Simulation summary

- SrCa2Zr2Nb2O12 [R-3m]: SevenNet-0+D3(BJ) (machine-learned potential) lowest optical phonon at the zone centre (negative if imaginary) -198.8 cm⁻¹